Relaxed structures from a DFT study of Be on Al's site next to C on N's site in AlN (P63mc)

They can include metastable forms and reference structures, such as a clean host or a free molecule. Learned potentials proposed many of the starting structures, and made any amorphous part.

A periodic cell (Al149BeCN149), relaxed in DD-r2SCAN (23.6% exact exchange):
300
Lattice="15.468 0 0 -7.734 13.3956 0 0 0 14.8518" pbc="T T T"
Al -0.002 1.785 0
Al 3.094 1.785 -0.001
Al 6.191 1.784 0.001
Al 1.546 4.465 -0.001
Al 4.641 4.465 -0.001
Al 3.093 7.146 0
N 0.003 1.787 1.892
N 3.095 1.787 1.891
N 6.19 1.784 1.893
N 9.271 1.816 1.887
N 12.399 1.827 1.884
N -1.539 4.474 1.887
N 1.549 4.464 1.891
N 4.64 4.463 1.891
N 7.729 4.472 1.888
N 10.828 4.472 1.892
N -3.095 7.145 1.891
N -0.004 7.133 1.887
N 3.094 7.141 1.892
N 6.189 7.137 1.888
N 9.28 7.145 1.89
N -4.642 9.823 1.89
N -1.553 9.819 1.892
N 1.523 9.782 1.884
N 4.655 9.798 1.885
N 7.736 9.822 1.891
N -6.18 12.505 1.888
N -3.102 12.504 1.888
N -0.032 12.496 1.887
N 6.217 12.503 1.885
C 3.075 12.512 2.121
Al 1.549 0.894 2.473
Al 4.641 0.893 2.473
Al 7.74 0.889 2.472
Al 13.922 0.896 2.471
Al 10.843 1.019 2.484
Al 0.002 3.573 2.473
Al 3.094 3.572 2.474
Al 6.187 3.571 2.473
Al 9.272 3.592 2.472
Al 12.386 3.598 2.472
Al 1.546 6.249 2.473
Al 4.64 6.249 2.473
Al -1.548 6.252 2.473
Al 7.733 6.252 2.473
Al 10.826 6.256 2.475
Al -3.099 8.929 2.475
Al -0.016 8.907 2.472
Al 3.091 8.928 2.471
Al 6.197 8.913 2.471
Al 9.282 8.93 2.474
Al 1.445 11.533 2.484
Al -4.641 11.609 2.473
Al -1.569 11.607 2.472
Al 4.739 11.553 2.483
Al 7.754 11.609 2.471
N 1.547 0.893 4.366
N 4.64 0.892 4.366
N 7.734 0.892 4.365
N 10.828 0.909 4.378
N 13.921 0.895 4.364
N -0.001 3.573 4.366
N 3.093 3.572 4.366
N 6.187 3.573 4.366
N 9.279 3.577 4.365
N 12.375 3.578 4.366
N -1.549 6.252 4.366
N 1.545 6.251 4.366
N 4.641 6.251 4.366
N 7.733 6.253 4.366
N 10.826 6.253 4.367
N -3.096 8.93 4.367
N -0.005 8.926 4.366
N 3.092 8.929 4.364
N 6.187 8.929 4.365
N 9.28 8.931 4.366
N -4.642 11.609 4.366
N -1.552 11.608 4.365
N 1.533 11.601 4.378
N 4.646 11.606 4.372
N 7.735 11.61 4.365
Al 0.002 1.788 4.948
Al 3.094 1.786 4.95
Al 6.186 1.787 4.948
Al 1.547 4.465 4.95
Al 4.64 4.465 4.95
Al 3.093 7.141 4.948
Al 7.733 9.823 4.95
Al 3.089 12.505 4.943
Al 9.272 1.794 4.955
Al 12.384 1.795 4.957
Al -1.545 4.468 4.952
Al 7.732 4.468 4.951
Al 10.827 4.468 4.951
Al -3.095 7.145 4.951
Al -0.002 7.141 4.952
Al 6.187 7.143 4.951
Al 9.28 7.145 4.951
Al -4.642 9.824 4.951
Al -1.55 9.822 4.951
Al 1.544 9.811 4.957
Al 4.638 9.813 4.954
Al -6.186 12.503 4.951
Al -3.097 12.503 4.951
Al -0.012 12.506 4.955
Al 6.195 12.509 4.954
N 0 1.786 6.841
N 3.093 1.786 6.841
N 6.186 1.786 6.84
N 9.278 1.788 6.843
N 12.376 1.788 6.844
N -1.547 4.466 6.843
N 1.546 4.465 6.841
N 4.64 4.465 6.841
N 7.733 4.466 6.842
N 10.827 4.466 6.842
N -3.094 7.144 6.842
N -0.001 7.144 6.843
N 3.093 7.144 6.841
N 6.186 7.145 6.842
N 9.279 7.145 6.842
N -4.642 9.824 6.842
N -1.548 9.823 6.842
N 1.545 9.821 6.844
N 4.639 9.823 6.842
N 7.732 9.824 6.841
N -6.188 12.503 6.842
N -3.095 12.503 6.842
N -0.003 12.504 6.844
N 3.092 12.503 6.834
N 6.187 12.504 6.842
Al 1.547 0.893 7.426
Al 4.64 0.893 7.426
Al 7.732 0.894 7.428
Al 10.827 0.894 7.423
Al 13.922 0.894 7.429
Al 0 3.572 7.426
Al 3.093 3.572 7.426
Al 6.186 3.572 7.426
Al 9.28 3.574 7.428
Al 12.374 3.575 7.428
Al -1.548 6.252 7.428
Al 1.546 6.251 7.426
Al 4.64 6.251 7.426
Al 7.733 6.252 7.427
Al 10.826 6.252 7.427
Al -3.095 8.931 7.427
Al -0.003 8.929 7.428
Al 3.093 8.928 7.429
Al 6.187 8.93 7.427
Al 9.28 8.931 7.426
Al -4.642 11.61 7.427
Al -1.549 11.609 7.428
Al 1.545 11.609 7.423
Al 4.639 11.61 7.424
Al 7.734 11.609 7.427
N 1.546 0.893 9.317
N 4.64 0.893 9.317
N 7.734 0.893 9.318
N 10.827 0.893 9.314
N 13.92 0.893 9.318
N -0.001 3.572 9.317
N 3.093 3.572 9.317
N 6.187 3.572 9.317
N 9.28 3.572 9.318
N 12.374 3.572 9.318
N -1.548 6.251 9.318
N 1.546 6.251 9.317
N 4.64 6.251 9.317
N 7.733 6.251 9.318
N 10.826 6.252 9.317
N -3.095 8.931 9.317
N -0.001 8.931 9.318
N 3.093 8.931 9.318
N 6.186 8.931 9.317
N 9.279 8.931 9.317
N -4.641 11.61 9.318
N -1.547 11.61 9.318
N 1.546 11.61 9.314
N 4.639 11.61 9.314
N 7.732 11.61 9.317
Al 0 1.786 9.902
Al 3.093 1.786 9.902
Al 6.187 1.786 9.903
Al 9.281 1.786 9.902
Al 12.373 1.786 9.902
Al -1.547 4.465 9.903
Al 1.546 4.465 9.902
Al 4.64 4.465 9.902
Al 7.733 4.465 9.903
Al 10.827 4.466 9.903
Al -3.095 7.145 9.902
Al 0 7.145 9.903
Al 3.093 7.144 9.902
Al 6.186 7.145 9.903
Al 9.28 7.145 9.902
Al -4.641 9.824 9.902
Al -1.548 9.824 9.903
Al 1.546 9.825 9.902
Al 4.639 9.825 9.902
Al 7.733 9.824 9.902
Al -6.189 12.503 9.903
Al -3.094 12.503 9.903
Al 0 12.502 9.902
Al 3.092 12.503 9.899
Al 6.185 12.502 9.902
N -0.001 1.786 11.792
N 3.094 1.786 11.792
N 6.188 1.785 11.793
N 9.282 1.784 11.793
N 12.372 1.785 11.792
N -1.548 4.465 11.793
N 1.546 4.465 11.792
N 4.64 4.465 11.792
N 7.734 4.464 11.794
N 10.827 4.465 11.792
N -3.095 7.145 11.792
N 0 7.145 11.793
N 3.093 7.145 11.792
N 6.186 7.146 11.794
N 9.28 7.145 11.792
N -4.641 9.823 11.792
N -1.547 9.824 11.792
N 1.547 9.825 11.792
N 4.639 9.826 11.793
N 7.732 9.824 11.792
N -6.189 12.502 11.794
N -3.093 12.502 11.794
N 0.002 12.502 11.793
N 3.093 12.503 11.788
N 6.184 12.502 11.793
Al 1.546 0.893 12.377
Al 4.641 0.893 12.378
Al 7.735 0.892 12.379
Al 10.827 0.892 12.381
Al 13.92 0.893 12.378
Al 0 3.572 12.377
Al 3.093 3.572 12.377
Al 6.187 3.571 12.378
Al 9.282 3.57 12.379
Al 12.373 3.57 12.378
Al -1.548 6.252 12.376
Al 1.547 6.251 12.377
Al 4.639 6.251 12.377
Al 7.733 6.251 12.377
Al 10.827 6.251 12.377
Al -3.094 8.931 12.377
Al 0 8.932 12.378
Al 3.093 8.93 12.378
Al 6.185 8.933 12.379
Al 9.279 8.931 12.377
Al -4.641 11.61 12.377
Al -1.544 11.61 12.379
Al 1.548 11.61 12.38
Al 4.638 11.611 12.38
Al 7.73 11.61 12.379
N 10.829 0.816 14.278
N 1.546 0.894 14.267
N 4.642 0.893 14.268
N 7.734 0.893 14.268
N 13.923 0.895 14.266
N 0 3.572 14.267
N 3.094 3.572 14.267
N 6.188 3.57 14.268
N 9.286 3.557 14.268
N 12.369 3.558 14.267
N 10.827 6.249 14.268
N -1.547 6.251 14.266
N 1.547 6.251 14.267
N 4.639 6.251 14.267
N 7.733 6.251 14.267
N -3.093 8.932 14.268
N 0.009 8.941 14.267
N 3.093 8.928 14.266
N 6.175 8.943 14.268
N 9.277 8.932 14.268
N -4.641 11.61 14.267
N -1.531 11.612 14.268
N 1.614 11.646 14.277
N 4.573 11.649 14.278
N 7.717 11.613 14.268
Be 3.093 12.503 14.404
Al 9.298 1.751 14.846
Al 12.36 1.754 14.844
Al -1.55 4.46 14.847
Al 7.738 4.459 14.848
Al 10.827 4.459 14.85
Al 0.002 7.149 14.847
Al 6.183 7.15 14.848
Al -1.542 9.826 14.85
Al 7.727 9.827 14.849
Al 1.567 9.851 14.844
Al 4.617 9.855 14.843
Al -6.194 12.503 14.848
Al -3.087 12.502 14.848
Al 0.039 12.504 14.846
Al 6.148 12.507 14.843
Al -3.094 7.144 14.85
Al 9.279 7.144 14.85
Al -4.642 9.824 14.85

A periodic cell (Al149BeCN149, charge -1, net moment 1 μB), relaxed in DD-r2SCAN (23.6% exact exchange):
300
Lattice="15.468 0 0 -7.734 13.3956 0 0 0 14.8518" pbc="T T T"
Al 9.302 1.749 0
Al 12.351 1.749 0
Al -0.008 1.782 0.002
Al 3.092 1.785 0.001
Al 6.193 1.782 0.002
Al 1.544 4.466 0.001
Al 4.64 4.466 0.001
Al -3.094 7.144 -0.001
Al 9.279 7.144 -0.001
Al 3.092 7.153 0.002
Al -4.642 9.825 -0.001
Al 1.566 9.862 0
Al 4.618 9.862 0
Al 0.042 12.502 0
Al 6.143 12.502 0
N 0 1.787 1.893
N 3.092 1.787 1.892
N 6.184 1.787 1.893
N 9.262 1.825 1.888
N 12.391 1.825 1.888
N -1.543 4.474 1.889
N 1.546 4.465 1.892
N 4.638 4.465 1.892
N 7.728 4.474 1.889
N 10.826 4.475 1.891
N -3.096 7.145 1.891
N -0.006 7.136 1.889
N 3.092 7.143 1.893
N 6.191 7.136 1.889
N 9.28 7.145 1.891
N -4.642 9.823 1.891
N -1.556 9.819 1.891
N 1.521 9.789 1.888
N 4.663 9.789 1.888
N 7.741 9.819 1.891
N -6.179 12.503 1.889
N -3.105 12.503 1.889
N -0.043 12.499 1.888
N 6.228 12.499 1.888
C 3.092 12.503 1.976
Al 1.544 0.892 2.472
Al 4.641 0.892 2.472
Al 7.743 0.887 2.466
Al 10.826 0.941 2.456
Al 13.91 0.887 2.466
Al -0.003 3.572 2.472
Al 3.092 3.572 2.474
Al 6.187 3.572 2.472
Al 9.274 3.586 2.472
Al 12.379 3.586 2.472
Al -1.548 6.252 2.474
Al 1.545 6.253 2.472
Al 4.639 6.253 2.472
Al 7.733 6.252 2.474
Al 10.826 6.254 2.474
Al -3.097 8.929 2.474
Al -0.01 8.919 2.472
Al 3.092 8.942 2.466
Al 6.195 8.919 2.472
Al 9.282 8.929 2.474
Al -4.642 11.61 2.474
Al -1.563 11.608 2.472
Al 1.504 11.586 2.456
Al 4.681 11.586 2.456
Al 7.747 11.608 2.472
N 1.547 0.893 4.366
N 4.638 0.893 4.366
N 7.731 0.894 4.364
N 10.826 0.917 4.374
N 13.921 0.894 4.364
N -0.001 3.574 4.366
N 3.092 3.572 4.367
N 6.186 3.574 4.366
N 9.277 3.581 4.367
N 12.375 3.581 4.367
N -1.549 6.252 4.367
N 1.545 6.251 4.366
N 4.64 6.251 4.366
N 7.734 6.252 4.367
N 10.826 6.254 4.368
N -3.097 8.929 4.368
N -0.008 8.924 4.367
N 3.092 8.929 4.364
N 6.193 8.924 4.367
N 9.282 8.929 4.368
N -4.642 11.609 4.367
N -1.557 11.607 4.367
N 1.525 11.598 4.374
N 4.66 11.598 4.375
N 7.742 11.607 4.367
Al -0.003 1.785 4.945
Al 3.092 1.786 4.949
Al 6.188 1.785 4.945
Al 9.278 1.79 4.944
Al 12.374 1.79 4.944
Al 1.545 4.466 4.949
Al 4.639 4.466 4.949
Al 10.826 4.466 4.949
Al 3.092 7.147 4.945
Al -1.549 9.823 4.949
Al 1.543 9.821 4.944
Al 4.642 9.821 4.944
Al 7.733 9.823 4.949
Al -0.005 12.502 4.944
Al 3.092 12.503 4.897
Al 6.19 12.502 4.944
Al -1.548 4.467 4.95
Al 7.732 4.467 4.95
Al -3.095 7.145 4.951
Al -0.002 7.143 4.95
Al 6.187 7.143 4.95
Al 9.279 7.145 4.951
Al -4.642 9.824 4.951
Al -6.187 12.502 4.95
Al -3.096 12.502 4.95
N 0 1.787 6.839
N 3.092 1.787 6.841
N 6.184 1.787 6.839
N 9.275 1.79 6.838
N 12.378 1.79 6.838
N -1.547 4.467 6.843
N 1.546 4.465 6.841
N 4.639 4.465 6.841
N 7.731 4.467 6.843
N 10.826 4.466 6.842
N -3.095 7.144 6.843
N -0.002 7.143 6.843
N 3.092 7.142 6.839
N 6.186 7.143 6.843
N 9.279 7.144 6.843
N -4.642 9.824 6.843
N -1.549 9.823 6.842
N 1.545 9.818 6.838
N 4.64 9.818 6.838
N 7.734 9.823 6.842
N -6.187 12.503 6.843
N -3.097 12.503 6.843
N -0.007 12.505 6.838
N 3.092 12.503 6.814
N 6.191 12.505 6.838
Al 1.545 0.894 7.425
Al 4.64 0.894 7.425
Al 7.733 0.893 7.422
Al 10.826 0.89 7.405
Al 13.92 0.893 7.422
Al -0.001 3.572 7.425
Al 3.092 3.572 7.425
Al 6.186 3.572 7.425
Al 9.279 3.571 7.424
Al 12.373 3.571 7.424
Al -1.548 6.251 7.427
Al 1.546 6.252 7.425
Al 4.638 6.252 7.425
Al 7.732 6.251 7.427
Al 10.826 6.251 7.426
Al -3.094 8.931 7.426
Al 0 8.931 7.424
Al 3.092 8.931 7.422
Al 6.185 8.931 7.424
Al 9.279 8.931 7.426
Al -4.642 11.61 7.427
Al -1.547 11.61 7.424
Al 1.548 11.611 7.405
Al 4.636 11.611 7.405
Al 7.732 11.611 7.424
N 1.545 0.893 9.317
N 4.639 0.893 9.317
N 7.733 0.893 9.313
N 10.826 0.893 9.298
N 13.92 0.893 9.313
N -0.001 3.572 9.317
N 3.092 3.572 9.317
N 6.186 3.572 9.317
N 9.279 3.572 9.315
N 12.373 3.572 9.315
N -1.548 6.251 9.318
N 1.546 6.251 9.317
N 4.639 6.251 9.317
N 7.732 6.251 9.318
N 10.826 6.252 9.317
N -3.095 8.931 9.317
N -0.001 8.931 9.315
N 3.092 8.931 9.313
N 6.186 8.931 9.315
N 9.279 8.931 9.317
N -4.642 11.61 9.318
N -1.548 11.61 9.315
N 1.545 11.61 9.298
N 4.639 11.61 9.298
N 7.732 11.61 9.315
Al -0.004 1.785 9.902
Al 3.092 1.786 9.902
Al 6.189 1.785 9.902
Al 9.284 1.782 9.898
Al 12.369 1.782 9.898
Al -1.549 4.464 9.903
Al 1.545 4.466 9.902
Al 4.64 4.466 9.902
Al 7.734 4.464 9.902
Al 10.826 4.463 9.902
Al -3.095 7.144 9.902
Al -0.001 7.147 9.903
Al 3.092 7.148 9.902
Al 6.185 7.146 9.903
Al 9.279 7.144 9.902
Al -4.642 9.824 9.902
Al -1.546 9.825 9.902
Al 1.547 9.83 9.898
Al 4.637 9.83 9.898
Al 7.731 9.825 9.902
Al -6.191 12.502 9.903
Al -3.093 12.502 9.903
Al 0.005 12.501 9.898
Al 3.092 12.503 9.887
Al 6.18 12.501 9.898
N -0.003 1.786 11.791
N 3.092 1.786 11.793
N 6.187 1.786 11.791
N 9.283 1.782 11.787
N 12.37 1.782 11.787
N -1.549 4.464 11.793
N 1.545 4.466 11.793
N 4.639 4.466 11.793
N 7.734 4.464 11.793
N 10.826 4.465 11.79
N -3.095 7.145 11.792
N -0.001 7.146 11.793
N 3.092 7.146 11.791
N 6.185 7.146 11.793
N 9.28 7.145 11.792
N -4.642 9.823 11.792
N -1.548 9.824 11.79
N 1.547 9.829 11.787
N 4.637 9.829 11.787
N 7.732 9.824 11.79
N -6.19 12.502 11.793
N -3.093 12.502 11.793
N 0.004 12.502 11.787
N 3.092 12.503 11.764
N 6.181 12.502 11.787
Al 1.543 0.893 12.378
Al 4.641 0.893 12.378
Al 7.738 0.89 12.379
Al 10.826 0.875 12.396
Al 13.914 0.89 12.379
Al -0.003 3.571 12.378
Al 3.092 3.572 12.378
Al 6.187 3.571 12.378
Al 9.282 3.564 12.379
Al 12.37 3.564 12.379
Al 10.826 6.249 12.377
Al -1.548 6.251 12.377
Al 1.546 6.254 12.378
Al 4.638 6.254 12.378
Al 7.732 6.251 12.377
Al -3.093 8.932 12.377
Al 0.005 8.937 12.379
Al 3.092 8.937 12.379
Al 6.18 8.937 12.379
Al 9.277 8.932 12.377
Al -4.642 11.61 12.377
Al -1.539 11.612 12.379
Al 1.561 11.619 12.396
Al 4.624 11.619 12.396
Al 7.724 11.612 12.379
N 10.826 0.832 14.272
N 1.545 0.894 14.268
N 4.64 0.894 14.268
N 7.732 0.894 14.265
N 13.921 0.894 14.265
N -0.001 3.572 14.268
N 3.092 3.572 14.268
N 6.186 3.572 14.268
N 9.283 3.56 14.266
N 12.369 3.56 14.266
N 10.826 6.25 14.267
N -1.547 6.251 14.267
N 1.546 6.252 14.268
N 4.638 6.252 14.268
N 7.732 6.251 14.267
N -3.093 8.932 14.267
N 0.007 8.94 14.266
N 3.092 8.929 14.265
N 6.177 8.94 14.266
N 9.278 8.932 14.267
N -4.642 11.611 14.267
N -1.536 11.613 14.266
N 1.598 11.64 14.272
N 4.586 11.64 14.272
N 7.72 11.613 14.266
Be 3.092 12.503 14.637
Al -1.554 4.459 14.85
Al 7.738 4.459 14.85
Al 0.002 7.153 14.85
Al 6.183 7.153 14.85
Al -6.197 12.501 14.85
Al -3.086 12.501 14.85
Al 10.826 4.456 14.85
Al -1.54 9.828 14.85
Al 7.725 9.828 14.85

A periodic cell (Al149BeCN149, charge -2), relaxed in DD-r2SCAN (23.6% exact exchange):
300
Lattice="15.468 0 0 -7.734 13.3956 0 0 0 14.8518" pbc="T T T"
Al 0.004 1.785 0.004
Al 3.093 1.785 0.003
Al 6.182 1.785 0.004
Al 9.296 1.755 0.003
Al 12.358 1.755 0.003
Al -1.546 4.465 0.002
Al 1.547 4.466 0.003
Al 4.639 4.466 0.003
Al 7.731 4.465 0.002
Al -3.093 7.141 0
Al 0.003 7.149 0.002
Al 3.093 7.147 0.003
Al 6.183 7.149 0.002
Al 9.279 7.141 0
Al -4.641 9.825 0.001
Al -1.536 9.83 -0.001
Al 1.562 9.849 0.001
Al 4.624 9.849 0.001
Al 7.722 9.83 -0.001
Al -6.198 12.503 0
Al -3.084 12.503 0
Be 3.093 12.499 0.042
N 0.014 1.789 1.898
N 3.093 1.787 1.896
N 6.172 1.789 1.898
N 9.24 1.807 1.921
N 12.414 1.807 1.921
N -1.539 4.474 1.897
N 1.549 4.466 1.896
N 4.637 4.466 1.896
N 7.725 4.474 1.897
N 10.827 4.466 1.893
N -3.094 7.145 1.894
N 0 7.141 1.896
N 3.093 7.137 1.896
N 6.186 7.141 1.896
N 9.28 7.145 1.894
N -4.641 9.823 1.894
N -1.549 9.821 1.893
N 1.542 9.804 1.898
N 4.644 9.804 1.898
N 7.735 9.821 1.893
N -6.185 12.502 1.894
N -3.097 12.502 1.894
N -0.006 12.504 1.895
N 3.093 12.458 1.893
N 6.192 12.504 1.895
Al 10.827 0.862 2.326
Al 1.566 11.613 2.439
Al 4.62 11.613 2.439
Al 1.548 0.892 2.477
Al 4.638 0.892 2.477
Al 7.729 0.892 2.472
Al 13.924 0.892 2.472
Al -0.001 3.571 2.476
Al 3.093 3.571 2.477
Al 6.187 3.571 2.476
Al 9.276 3.57 2.473
Al 12.378 3.57 2.473
Al 10.827 6.247 2.471
Al -1.546 6.252 2.476
Al 1.546 6.252 2.477
Al 4.64 6.252 2.477
Al 7.732 6.252 2.476
Al -3.093 8.931 2.474
Al 0.002 8.931 2.473
Al 3.093 8.932 2.471
Al 6.184 8.931 2.473
Al 9.278 8.931 2.474
Al -4.641 11.61 2.474
Al -1.54 11.612 2.467
Al 7.726 11.612 2.467
N 10.827 0.894 4.314
N 1.55 0.892 4.371
N 4.636 0.892 4.371
N 7.722 0.89 4.368
N 13.932 0.89 4.368
N 0.002 3.573 4.37
N 3.093 3.572 4.371
N 6.184 3.573 4.37
N 9.278 3.584 4.369
N 12.375 3.584 4.369
N 1.546 6.25 4.371
N 4.64 6.25 4.371
N -1.547 6.253 4.37
N 7.733 6.253 4.37
N 10.827 6.256 4.366
N -3.096 8.93 4.368
N -0.005 8.926 4.368
N 3.093 8.925 4.367
N 6.191 8.926 4.368
N 9.281 8.93 4.368
N -4.641 11.608 4.369
N -1.554 11.606 4.364
N 1.536 11.601 4.356
N 4.65 11.601 4.356
N 7.74 11.606 4.364
Al -0.002 1.784 4.949
Al 6.188 1.784 4.949
Al 9.291 1.778 4.908
Al 12.362 1.778 4.908
Al -1.549 4.464 4.949
Al 7.735 4.464 4.949
Al 10.827 4.466 4.945
Al -1.547 9.824 4.948
Al 1.546 9.827 4.938
Al 4.64 9.827 4.938
Al 7.733 9.824 4.948
Al -6.189 12.5 4.95
Al -3.093 12.5 4.95
Al 0.002 12.498 4.935
Al 3.093 12.51 4.893
Al 6.184 12.499 4.935
Al 3.093 1.784 4.953
Al 1.545 4.465 4.952
Al 4.64 4.465 4.952
Al -3.095 7.144 4.95
Al -0.001 7.145 4.952
Al 3.093 7.146 4.951
Al 6.187 7.145 4.952
Al 9.281 7.144 4.95
Al -4.641 9.823 4.951
N 0.002 1.787 6.84
N 3.093 1.786 6.845
N 6.183 1.787 6.841
N 9.279 1.786 6.814
N 12.374 1.786 6.814
N -1.545 4.467 6.841
N 1.547 4.465 6.844
N 4.639 4.465 6.844
N 7.731 4.467 6.841
N 10.827 4.469 6.837
N -3.095 7.145 6.843
N -0.001 7.144 6.844
N 3.093 7.143 6.843
N 6.187 7.144 6.844
N 9.28 7.145 6.843
N -4.641 9.823 6.844
N -1.548 9.823 6.842
N 1.546 9.819 6.832
N 4.64 9.819 6.832
N 7.734 9.823 6.842
N -6.187 12.501 6.843
N -3.095 12.501 6.843
N -0.004 12.5 6.829
N 3.093 12.502 6.806
N 6.19 12.5 6.829
Al 1.544 0.892 7.428
Al 4.642 0.892 7.428
Al 7.739 0.891 7.411
Al 10.827 0.89 7.396
Al 13.914 0.891 7.411
Al -0.002 3.571 7.426
Al 3.093 3.572 7.429
Al 6.188 3.571 7.426
Al 9.282 3.565 7.413
Al 12.372 3.565 7.413
Al 10.827 6.248 7.428
Al -1.547 6.25 7.428
Al 1.546 6.252 7.428
Al 4.64 6.252 7.428
Al 7.733 6.25 7.428
Al -3.093 8.931 7.429
Al 0.003 8.933 7.426
Al 3.093 8.934 7.422
Al 6.183 8.933 7.426
Al 9.279 8.931 7.429
Al -4.641 11.61 7.429
Al -1.543 11.611 7.426
Al 1.55 11.612 7.404
Al 4.635 11.612 7.404
Al 7.728 11.611 7.426
N 1.546 0.892 9.317
N 4.64 0.892 9.317
N 7.734 0.891 9.3
N 10.827 0.893 9.281
N 13.92 0.891 9.3
N -0.001 3.572 9.316
N 3.093 3.572 9.319
N 6.186 3.572 9.316
N 9.28 3.572 9.302
N 12.373 3.572 9.302
N -1.547 6.252 9.318
N 1.546 6.251 9.318
N 4.639 6.251 9.318
N 7.733 6.252 9.318
N 10.827 6.251 9.318
N -3.094 8.931 9.32
N 0.001 8.932 9.317
N 3.093 8.932 9.313
N 6.185 8.932 9.316
N 9.279 8.931 9.32
N -4.641 11.61 9.32
N -1.545 11.61 9.317
N 1.545 11.609 9.29
N 4.641 11.609 9.29
N 7.731 11.61 9.317
Al -0.009 1.782 9.902
Al 3.093 1.784 9.905
Al 6.195 1.782 9.902
Al 9.287 1.78 9.897
Al 12.366 1.78 9.897
Al -1.553 4.46 9.903
Al 1.544 4.465 9.905
Al 4.642 4.465 9.905
Al 7.739 4.46 9.903
Al 10.827 4.457 9.902
Al -3.094 7.143 9.906
Al 0 7.148 9.906
Al 6.186 7.148 9.906
Al 9.28 7.143 9.906
Al 3.093 7.15 9.904
Al -4.641 9.824 9.907
Al -1.543 9.826 9.907
Al 1.55 9.836 9.907
Al 4.636 9.836 9.907
Al 7.729 9.826 9.907
Al -6.193 12.502 9.907
Al -3.09 12.502 9.907
Al 0.013 12.503 9.906
Al 3.093 12.504 9.89
Al 6.173 12.503 9.906
N 3.093 12.491 11.744
N 0 1.786 11.788
N 3.093 1.786 11.793
N 6.185 1.786 11.788
N 9.274 1.789 11.764
N 12.38 1.789 11.764
N -1.547 4.466 11.79
N 1.546 4.466 11.794
N 4.639 4.466 11.794
N 7.733 4.466 11.79
N 10.827 4.463 11.79
N -3.095 7.145 11.796
N 0 7.147 11.794
N 3.093 7.145 11.792
N 6.186 7.147 11.794
N 9.28 7.145 11.796
N -4.641 9.823 11.796
N -1.546 9.825 11.796
N 1.548 9.829 11.791
N 4.638 9.829 11.791
N 7.732 9.825 11.796
N -6.19 12.501 11.796
N -3.092 12.501 11.796
N 0.009 12.503 11.792
N 6.177 12.503 11.793
Al 1.541 0.894 12.381
Al 4.644 0.894 12.381
Al 7.749 0.895 12.389
Al 13.905 0.895 12.389
Al -0.005 3.569 12.379
Al 3.093 3.572 12.38
Al 6.19 3.569 12.379
Al 9.283 3.552 12.387
Al 12.371 3.552 12.387
Al -1.546 6.249 12.381
Al 7.732 6.249 12.381
Al 10.827 6.242 12.383
Al 1.547 6.254 12.38
Al 4.639 6.254 12.38
Al -3.091 8.932 12.382
Al 0.01 8.94 12.385
Al 3.093 8.94 12.384
Al 6.176 8.94 12.385
Al 9.276 8.932 12.382
Al -4.641 11.612 12.383
Al -1.53 11.616 12.388
Al 1.58 11.63 12.432
Al 4.606 11.63 12.432
Al 7.716 11.616 12.388
Al 10.827 0.865 12.455
N 1.555 0.895 14.27
N 4.63 0.895 14.27
N 7.693 0.901 14.269
N 13.96 0.901 14.269
N 0.008 3.576 14.27
N 3.093 3.573 14.271
N 6.178 3.576 14.27
N 9.26 3.59 14.27
N 12.394 3.59 14.27
N 1.548 6.249 14.271
N 4.638 6.249 14.271
N 10.827 6.249 14.272
N -1.542 6.256 14.271
N 7.728 6.256 14.271
N -3.093 8.932 14.272
N 0.003 8.925 14.273
N 3.093 8.915 14.27
N 6.183 8.925 14.273
N 9.278 8.932 14.272
N -4.641 11.611 14.272
N -1.54 11.614 14.275
N 1.564 11.593 14.291
N 4.621 11.593 14.291
N 7.726 11.614 14.275
C 10.827 0.8 14.351
Al 10.827 4.441 14.847
Al 0.057 12.508 14.847
Al 6.129 12.508 14.847
